DFT results

Crystal & Case & Functional & Remark & Result \\
\hline
surface reaction SiClN(CH$_{3}$)$_{2}$_ads → N(CH$_{3}$)$_{2}$_ads + SiCl_ads on TaSi$_{2}$(10-12), Si termination & - & rev-vdW-DF2 & - & breaking N-Si bond distance at the TS 2.52 angstrom; magnitude of the imaginary frequency at the transition state in the rigid-slab approximation 101 cm-1; Q$_{ads}$^TS (Bader, net) -0.84 e; ZPE(TS) − ZPE(reactant state) -0.04 eV \\
SiHN(CH$_{3}$)$_{2}$* → N(CH$_{3}$)$_{2}$* + SiH* on Si-terminated RhSi(011) (MnP type, lattice parameters b < a < c) & - & rev-vdW-DF2 & - & breaking N-Si bond distance at the TS 2.65 angstrom; magnitude of the imaginary frequency at the transition state in the rigid-slab approximation 126 cm-1; Q$_{ads}$^TS (Bader, net) -0.04 e; ZPE(TS) − ZPE(reactant state) -0.06 eV \\
the reaction SiF2N(CH3)2* → N(CH3)2* + SiF2* on Si-terminated NbSi2(10-12) & - & rev-vdW-DF2 & - & breaking N-Si bond distance at the TS 2.77 angstrom; magnitude of the imaginary frequency at the transition state in the rigid-slab approximation 208 cm-1; Q$_{ads}$^TS (Bader, net) -0.82 e; ZPE(TS) − ZPE(reactant state) -0.05 eV \\
fragmentation of surface-bound SiHN(C(CH$_{3}$)(NCH(CH$_{3}$)$_{2}$))(CH(CH$_{3}$)$_{2}$) into the adsorbates N,N'-diisopropylacetamidinate and SiH on the nickel/silicon-terminated (111) face of NiSi & iPr-amd: N,N'-diisopropylacetamidinate & rev-vdW-DF2 & the saddle has no imaginary mode on a rigid slab & breaking N-Si bond distance at the TS 1.96 angstrom; Q$_{ads}$^TS (Bader, net) -0.36 e; ZPE(TS) − ZPE(reactant state) -0.02 eV \\
SiBrN(CH$_{3}$)$_{2}$(ads) → N(CH$_{3}$)$_{2}$(ads) + SiBr(ads) on TiSi(210) (Si termination, cell axes b < c < a) & - & rev-vdW-DF2 & - & breaking N-Si bond distance at the TS 3.11 angstrom; magnitude of the imaginary frequency at the transition state in the rigid-slab approximation 71 cm-1; Q$_{ads}$^TS (Bader, net) -0.78 e; ZPE(TS) − ZPE(reactant state) -0.07 eV \\